amorphous SiO2 surface with 4.1 OH groups per nm², band of the C-C stretch of CH3 bonded to C (mixed with the C-C stretch of CH2 bonded to C and Si; one mode per cell) at the reacting site after the step O-H* + O-Si(nPr)Cl2* → (O)2Si(nPr)Cl* + HCl (earlier: Si(nPr)Cl3 binds at O-H and loses Cl as HCl), 1.5 nm² per periodic cell by r²SCAN+rVV10 (remark: such values missed their lab check in r2SCAN+rVV10; one small patch, and a learned potential made the glass; the product may have lower forms) → harmonic normal-mode frequency 1048 cm⁻¹, harmonic band position after H → D exchange 865 cm⁻¹